First-principles data

H-terminated Si(110) except at the reaction site, reaction GeH3C4H9(g) → GeH2C4H9* + H* (dissociative adsorption) at two bonded surface atoms (bare Si and bare Si), A = 1.25 nm² per surface cell by r2SCAN+rVV10 → TS distance between the Ge and Si atoms that become bonded 3.01 Å, TS distance between the H and Si atoms that become bonded 1.82 Å, transition-state interatomic distance of the Ge–H bond broken in the reaction 1.81 Å, lower-bound estimate of the transition structure's imaginary frequency 622 cm⁻¹